First-principles data

| Formula | Space group | Method | Remark | Mean atomic volume [Å³ per atom] |
|---|---|---|---|---|
| tetragonal HfAg<sub>4</sub> | #139 | r2SCAN meta-GGA | - | 18.1 |
| hexagonal ordered Zr<sub>2</sub>CTe<sub>0.5</sub>Se<sub>0.5</sub> | #187 | r2SCAN meta-GGA | - | 17.4 |
| Cu12InGaSn2 | P-6m2 | r2SCAN meta-GGA | - | 13.5 |
| orthorhombic ordered GaP<sub>0.6</sub>As<sub>0.4</sub> | #44 | MACE-MPA-0+D3(BJ) (machine-learned potential) | - | 21.2 |
| monoclinic YAgSnTe<sub>3</sub> | #11 | HSE06 hybrid DFT | - | 30.4 |
| trigonal TiNbMo | #156 | DFT (PBEsol) | - | 16.2 |
| D011 NiAl<sub>3</sub> | - | MEAM (force field) | - | 14.8 |
| rhombohedral Ba<sub>2</sub>La<sub>2</sub>CoTe<sub>2</sub>O<sub>12</sub> | #148 | DFT (PBEsol) | - | 13.5 |
| trigonal ordered ZrSb<sub>0.5</sub>As<sub>0.25</sub>P<sub>0.25</sub> | #164 | PET-MAD-S 1.6 (machine-learned potential) | - | 21.9 |
| orthorhombic MnCo<sub>3</sub>Ga<sub>2</sub> | #65 | r2SCAN meta-GGA | doubtful | 11.7 |
| monoclinic ordered Sr<sub>1.5</sub>Ca<sub>0.5</sub>AuP | #8 | DFT (PBEsol) | doubtful: it relaxed to a cell whose proportions differ from the given one's by over 8% | 29.3 |
| tetragonal WCr<sub>4</sub> | #87 | r2SCAN meta-GGA | - | 12.3 |
| rhombohedral ScIn<sub>3</sub>Si<sub>4</sub>O<sub>14</sub> | #166 | DFT (PBEsol) | - | 9.5 |
| triclinic Ni<sub>2</sub>AlSiGe<sub>2</sub> | #1 | SevenNet-l3i5 (machine-learned potential) | - | 14.3 |
| monoclinic ordered NaCl<sub>0.8</sub>Br<sub>0.2</sub> | #12 | HSE06 hybrid DFT | - | 23.4 |
| monoclinic Cs<sub>2</sub>Sr<sub>4</sub>BiSbO<sub>10</sub> | #12 | r2SCAN meta-GGA | - | 17.2 |
| tetragonal Nb<sub>3</sub>Al<sub>2</sub> | #127 | DFT (PBEsol) | - | 16.8 |
| Ge6SnSi3C6 | Pm | DFT (PBEsol) | - | 14.1 |
| monoclinic Zr<sub>3</sub>W<sub>3</sub>N<sub>4</sub> | #5 | DFT (PBEsol) | - | 12.5 |
| ZrTi2In5 | I4/mmm | DFT (PBEsol) | - | 20.0 |
| monoclinic Tl<sub>2</sub>ReCl<sub>2</sub>Br<sub>4</sub> | #12 | r2SCAN meta-GGA | not the ground state | 29.9 |
| tetragonal RuIr<sub>5</sub>Ga<sub>4</sub> | #123 | r2SCAN meta-GGA | - | 13.9 |
| tetragonal RuPt<sub>2</sub>Ni<sub>2</sub>Al<sub>5</sub> | #99 | r2SCAN meta-GGA | - | 13.1 |
| LaMoO4 | I41/amd | r2SCAN meta-GGA | - | 16.2 |
| monoclinic TiNiAl<sub>6</sub> | #5 | EAM (force field) | - | 16.2 |
| tetragonal ordered Mg<sub>0.2</sub>Cd<sub>0.8</sub>O | #139 | HSE06 hybrid DFT | - | 12.4 |
| orthorhombic VOF | #62 | HSE06 hybrid DFT | - | 9.9 |
| orthorhombic CuAl<sub>2</sub>PSe<sub>2</sub> | #22 | PET-OMat-S (machine-learned potential) | - | 21.7 |
| tetragonal Ti<sub>8</sub>Mn<sub>2</sub>Co<sub>5</sub>Rh | #139 | DFT (PBEsol) | - | 12.8 |
| Hf2SnSSe5 | Cm | rVV10 | - | 25.9 |
| orthorhombic TaTi<sub>4</sub>Nb<sub>4</sub> | #42 | HSE06 hybrid DFT | - | 17.5 |
| orthorhombic ordered Hf<sub>0.5</sub>Ti<sub>0.5</sub>ZrCoSi<sub>2</sub> | #21 | DFT (PBEsol) | doubtful: it relaxed to a cell whose proportions differ from the given one's by over 8% | 15.6 |